Simulation summary

Task: estimate the r²SCAN+U result for the mercury plutonium ruthenium oxide HgPuRuO₆ (space group C2/c).
Answer: electron occupation of the 5d subshell per mercury atom 9.8, mean energy of the filled mercury 5d states measured from the valence band edge -5.57 eV, electron occupation of the 6d subshell per plutonium atom 1.5, mean energy of the filled plutonium 6d states measured from the valence band edge -4.20 eV, electron occupation of the 5f subshell per plutonium atom 4.7 and mean energy of the filled plutonium 5f states measured from the valence band edge -2.10 eV

Task: estimate the r²SCAN result for Ca2La3Mg2 (space group Cmmm).
Answer: electron occupation of the 5d subshell per lanthanum atom 2.5, La 5d-band center vs. E_F (occupied states) -0.87 eV, electron occupation of the 4f subshell per lanthanum atom 0.1 and La 4f-band center vs. E_F (occupied states) -0.51 eV

Q: What does r²SCAN give for Au8Zn3 (space group C2/m)?
A: The electron occupation of the 5d subshell per gold atom is 9.8, the Au 5d-band center vs. E_F (occupied states) is -4.67 eV, the electron occupation of the 3d subshell per zinc atom is 10 and the Zn 3d-band center vs. E_F (occupied states) is -7.74 eV.

Q: What does r²SCAN give for the La-Pt-Ag-Sn compound La₂Pt₃AgSn₄ (space group P4̄m2)?
A: The electron occupation of the 4d subshell per silver atom is 9.7, the Ag 4d-band center vs. E_F (occupied states) is -5.33 eV, the electron occupation of the 5s subshell per tin atom is 1.4, the Sn 5s-band center vs. E_F (occupied states) is -7.90 eV, the electron occupation of the 5p subshell per tin atom is 2.8 and the Sn 5p-band center vs. E_F (occupied states) is -3.24 eV.

Q: What does r²SCAN+U give for Na₄CuTeO₆ (space group C2/c)?
A: The electron occupation of the 2p subshell per oxygen atom is 5.2 and the mean energy of the filled oxygen 2p states measured from the valence band edge is -2.40 eV.

Q: What does r²SCAN give for InNbB₂O₆ (space group Pmn2₁)?
A: The electron occupation of the 5s subshell per indium atom is 1.8, the mean energy of the filled indium 5s states measured from the valence band edge is -1.52 eV, the electron occupation of the 5p subshell per indium atom is 0.5, the mean energy of the filled indium 5p states measured from the valence band edge is -2.95 eV, the electron occupation of the 4d subshell per niobium atom is 2.6 and the mean energy of the filled niobium 4d states measured from the valence band edge is -4.60 eV.

Q: What does r²SCAN give for Ba₅GeSi₂ (space group I4/mcm)?
A: The electron occupation of the 3p subshell per silicon atom is 4.0 and the Si 3p-band center vs. E_F (occupied states) is -1.58 eV.

Task: estimate the r²SCAN result for the cesium iron protactinium nitride CsFePaN₃ (space group P2₁/m).
Answer: electron occupation of the 5f subshell per protactinium atom 1.6, mean energy of the filled protactinium 5f states measured from the valence band edge -1.88 eV, electron occupation of the 2p subshell per nitrogen atom 4.0 and mean energy of the filled nitrogen 2p states measured from the valence band edge -3.00 eV

Task: estimate the r²SCAN result for AgAu2Al2 (space group P4/mbm).
Answer: electron occupation of the 4d subshell per silver atom 9.8, Ag 4d-band center vs. E_F (occupied states) -5.12 eV, electron occupation of the 5d subshell per gold atom 9.6, Au 5d-band center vs. E_F (occupied states) -6.15 eV, electron occupation of the 3p subshell per aluminum atom 2.4 and Al 3p-band center vs. E_F (occupied states) -4.71 eV

Q: What does r²SCAN give for the Ba-Zn-Ga compound Ba₂Zn₃Ga₂ (space group C2/m)?
A: The electron occupation of the 4p subshell per gallium atom is 3.2 and the Ga 4p-band center vs. E_F (occupied states) is -2.06 eV.

Task: estimate the r²SCAN result for TaAl3 (space group Pmmn).
Answer: electron occupation of the 5d subshell per tantalum atom 4.5, Ta 5d-band center vs. E_F (occupied states) -2.35 eV, electron occupation of the 3p subshell per aluminum atom 2.1 and Al 3p-band center vs. E_F (occupied states) -4.17 eV

Q: What does r²SCAN give for the gallium tantalum fluoride GaTa₂F₁₁ (space group Ibam)?
A: The electron occupation of the 2p subshell per fluorine atom is 5.5 and the mean energy of the filled fluorine 2p states measured from the valence band edge is -4.11 eV.

Q: What does r²SCAN+rVV10 give for CsNa₂BS₃ (space group Pmmn)?
A: The electron occupation of the 5p subshell per cesium atom is 6.0, the mean energy of the filled cesium 5p states measured from the valence band edge is -8.17 eV, the electron occupation of the 2p subshell per boron atom is 2.3, the electron occupation of the 3p subshell per sulfur atom is 4.9 and the mean energy of the filled sulfur 3p states measured from the valence band edge is -2.09 eV.

Q: What does r²SCAN give for the La-Co-Ag compound LaCoAg (space group C2/m)?
A: The electron occupation of the 5d subshell per lanthanum atom is 2.4, the La 5d-band center vs. E_F (occupied states) is -2.05 eV, the electron occupation of the 4f subshell per lanthanum atom is 0.2, the La 4f-band center vs. E_F (occupied states) is -1.69 eV, the electron occupation of the 3d subshell per cobalt atom is 7.9 and the Co 3d-band center vs. E_F (occupied states) is -1.96 eV.

Q: What does r²SCAN give for the zinc titanium tin oxide Zn₂Ti₂SnO₇ (space group Cmc2₁)?
A: The electron occupation of the 5p subshell per tin atom is 1.0, the mean energy of the filled tin 5p states measured from the valence band edge is -3.61 eV, the electron occupation of the 2p subshell per oxygen atom is 5.0 and the mean energy of the filled oxygen 2p states measured from the valence band edge is -3.39 eV.

Task: estimate the r²SCAN result for CrB-type ScSi.
Answer: electron occupation of the 3d subshell per scandium atom 2.0, Sc 3d-band center vs. E_F (occupied states) -1.88 eV, electron occupation of the 3p subshell per silicon atom 3.1 and Si 3p-band center vs. E_F (occupied states) -3.32 eV

Q: What does r²SCAN+rVV10 give for ReS₂O₉Cl (space group P1̄)?
A: The electron occupation of the 5d subshell per rhenium atom is 4.0, the mean energy of the filled rhenium 5d states measured from the valence band edge is -4.52 eV, the electron occupation of the 3p subshell per sulfur atom is 1.4, the mean energy of the filled sulfur 3p states measured from the valence band edge is -6.14 eV, the electron occupation of the 3p subshell per chlorine atom is 5.1 and the mean energy of the filled chlorine 3p states measured from the valence band edge is -1.33 eV.

Task: estimate the r²SCAN result for the lanthanum thorium nitride LaTh₃N₄ (space group Cmmm).
Answer: electron occupation of the 5f subshell per thorium atom 0.6, Th 5f-band center vs. E_F (occupied states) -2.54 eV, electron occupation of the 2p subshell per nitrogen atom 3.9 and N 2p-band center vs. E_F (occupied states) -3.40 eV

Task: estimate the r²SCAN result for Hf3Co2Cu (space group Cmmm).
Answer: electron occupation of the 5d subshell per hafnium atom 3.2, Hf 5d-band center vs. E_F (occupied states) -2.50 eV, electron occupation of the 3d subshell per cobalt atom 7.7, Co 3d-band center vs. E_F (occupied states) -2.52 eV, electron occupation of the 3d subshell per copper atom 9.6 and Cu 3d-band center vs. E_F (occupied states) -3.59 eV

Q: What does r²SCAN give for Cu₂ZrTeSe₂ (space group C2/m)?
A: The electron occupation of the 3d subshell per copper atom is 9.7, the mean energy of the filled copper 3d states measured from the valence band edge is -2.61 eV, the electron occupation of the 4d subshell per zirconium atom is 2.9, the mean energy of the filled zirconium 4d states measured from the valence band edge is -3.08 eV, the electron occupation of the 5s subshell per tellurium atom is 1.8 and the mean energy of the filled tellurium 5s states measured from the valence band edge is -11.32 eV.

Task: estimate the r²SCAN+rVV10 result for C38H34Br2P2Pd (space group P-1).
Answer: electron occupation of the 4p subshell per bromine atom 5.5 and mean energy of the filled bromine 4p states measured from the valence band edge -1.36 eV

Q: What does r²SCAN give for the terbium copper aluminum germanide Tb₃CuAl₃Ge₂ (space group P6̄2m)?
A: The electron occupation of the 5d subshell per terbium atom is 2.3, the Tb 5d-band center vs. E_F (occupied states) is -2.56 eV, the electron occupation of the 3d subshell per copper atom is 9.7, the Cu 3d-band center vs. E_F (occupied states) is -3.85 eV, the electron occupation of the 3p subshell per aluminum atom is 2.2 and the Al 3p-band center vs. E_F (occupied states) is -3.36 eV.

Q: What does r²SCAN+U give for Tl₂Ra₂Ca₃Cu₄O₁₂ (space group I4/mmm)?
A: The electron occupation of the 6s subshell per thallium atom is 1.0, the mean energy of the filled thallium 6s states measured from the valence band edge is -6.98 eV, the electron occupation of the 6p subshell per thallium atom is 0.7, the mean energy of the filled thallium 6p states measured from the valence band edge is -4.58 eV, the electron occupation of the 3d subshell per copper atom is 9.2 and the mean energy of the filled copper 3d states measured from the valence band edge is -4.14 eV.

Task: estimate the r²SCAN result for barite-type CaSO4 (space group Pnma).
Answer: electron occupation of the 3p subshell per sulfur atom 1.2, mean energy of the filled sulfur 3p states measured from the valence band edge -6.04 eV, electron occupation of the 2p subshell per oxygen atom 5.0 and mean energy of the filled oxygen 2p states measured from the valence band edge -2.75 eV

Task: estimate the r²SCAN result for the barium aluminum protactinium oxide BaAlPaO₅ (space group C2/c).
Answer: electron occupation of the 5p subshell per barium atom 5.9, mean energy of the filled barium 5p states measured from the valence band edge -10.18 eV, electron occupation of the 3p subshell per aluminum atom 0.7, mean energy of the filled aluminum 3p states measured from the valence band edge -2.57 eV, electron occupation of the 6d subshell per protactinium atom 1.6 and mean energy of the filled protactinium 6d states measured from the valence band edge -2.77 eV

Q: What does r²SCAN+rVV10 give for C₁₀H₂₀N₄O₃ (space group P1̄)?
A: The electron occupation of the 2p subshell per nitrogen atom is 3.4 and the mean energy of the filled nitrogen 2p states measured from the valence band edge is -4.96 eV.

Q: What does r²SCAN give for Cs₃Ge₉(NH₃)₂ (space group P2₁/c)?
A: The electron occupation of the 2p subshell per nitrogen atom is 4.4, the mean energy of the filled nitrogen 2p states measured from the valence band edge is -6.29 eV, the electron occupation of the 1s subshell per hydrogen atom is 0.5 and the mean energy of the filled hydrogen 1s states measured from the valence band edge is -8.10 eV.

Q: What does r²SCAN give for the Ir-Pt-Cu compound IrPt₂Cu (space group R3̄m)?
A: The electron occupation of the 5d subshell per iridium atom is 7.9, the Ir 5d-band center vs. E_F (occupied states) is -3.50 eV, the electron occupation of the 5d subshell per platinum atom is 8.9, the Pt 5d-band center vs. E_F (occupied states) is -3.77 eV, the electron occupation of the 3d subshell per copper atom is 9.7 and the Cu 3d-band center vs. E_F (occupied states) is -2.48 eV.

Task: estimate the r²SCAN result for the Ru-Rh-Pt compound Ru₂Rh₅Pt₅ (space group C2/m).
Answer: electron occupation of the 4d subshell per ruthenium atom 7.1, Ru 4d-band center vs. E_F (occupied states) -3.11 eV, electron occupation of the 4d subshell per rhodium atom 8.2, Rh 4d-band center vs. E_F (occupied states) -2.99 eV, electron occupation of the 5d subshell per platinum atom 8.8 and Pt 5d-band center vs. E_F (occupied states) -4.02 eV

Task: estimate the r²SCAN+rVV10 result for C₄N₄S₃ (space group Pbcn).
Answer: electron occupation of the 2p subshell per carbon atom 2.6, mean energy of the filled carbon 2p states measured from the valence band edge -5.18 eV, electron occupation of the 2p subshell per nitrogen atom 3.6, mean energy of the filled nitrogen 2p states measured from the valence band edge -3.34 eV, electron occupation of the 3p subshell per sulfur atom 3.2 and mean energy of the filled sulfur 3p states measured from the valence band edge -4.04 eV

Q: What does r²SCAN give for MgCu14Ga (space group Amm2)?
A: The electron occupation of the 3d subshell per copper atom is 9.8, the Cu 3d-band center vs. E_F (occupied states) is -3.10 eV, the electron occupation of the 4s subshell per gallium atom is 1.4, the Ga 4s-band center vs. E_F (occupied states) is -7.26 eV, the electron occupation of the 4p subshell per gallium atom is 3.1 and the Ga 4p-band center vs. E_F (occupied states) is -4.01 eV.

Task: estimate the r²SCAN result for the barium yttrium zinc oxide Ba₂Y₂Zn₈O₁₃ (space group Cm).
Answer: electron occupation of the 2p subshell per oxygen atom 5.3 and mean energy of the filled oxygen 2p states measured from the valence band edge -2.39 eV